Computed values

Task: estimate the r2SCAN result for Hf3B2 [P4/mbm].
Answer: bulk modulus 166 GPa

Task: estimate the r2SCAN result for Cd$_{15}$TaO$_8$Te$_8$ [P1].
Answer: bulk modulus 46 GPa

Task: estimate the r2SCAN result for Mn$_2$Ni$_5$Ge [Pbam].
Answer: bulk modulus 178 GPa

Q: What does r2SCAN+rVV10 give for ScIn2 [Cmmm]?
A: The bulk modulus is 72 GPa.

Task: estimate the r2SCAN+rVV10 result for AgInSiSe4 [I-4].
Answer: bulk modulus 34 GPa

Q: What does r2SCAN give for Li7O2Br2Cl [I4/mmm]?
A: The bulk modulus is 39 GPa.

Q: What does r2SCAN give for DyCoSi [Pnma]?
A: The bulk modulus is 96 GPa.

Q: What does r2SCAN+rVV10 give for chalcopyrite LiGaTe2 [I-42d]?
A: The bulk modulus is 31 GPa.

Task: estimate the r2SCAN+rVV10 result for Mg$_4$TeSe$_2$S [P$\bar{4}$m2].
Answer: bulk modulus 49 GPa

Q: What does r2SCAN give for Zr2RhGe2 [C2/m]?
A: The bulk modulus is 157 GPa.

Task: estimate the r2SCAN result for Ta$_2$NbC$_2$ [C2/c].
Answer: bulk modulus 255 GPa

Q: What does r2SCAN+rVV10 give for Pd$_3$Se$_8$ [R$\bar{3}$]?
A: The bulk modulus is 65 GPa.